Calculations on monoclinic IrPd2Au3 in C2/m ((100) biaxial strain, ε = -2.4%) with BLYP yield a volume per atom of 17.5 Å3/atom.